Calculated properties

bare monoclinic HfO2(-111), reaction BCl3 → BCl2* + Cl* (dissociative adsorption), 1.31 nm² cell; r2SCAN+rVV10; saddle-point distance R(B···O) of the bond formed in the reaction 1.35 Å; saddle-point distance R(Cl···Hf) of the bond formed in the reaction 2.56 Å; TS bond length of the scissile B-Cl bond 2.43 Å